Calculated properties

AgCaLaPt in Amm2 by r²SCAN → G 22.0 GPa, Young's modulus (Y) 59.0 GPa, lateral contraction ratio ν 0.34, density ρ 7.77 g/cm3, incompressibility K 59.7 GPa, elastic anisotropy index Aᵁ 0.35
Cs2Cu2US4 in C2/m by r²SCAN+rVV10 → distance to the convex hull 0.0 meV atom⁻¹, cohesive energy 4.44 eV/atom, density ρ 5.69 g/cm3, formation enthalpy with spin-orbit coupling -1.313 eV/atom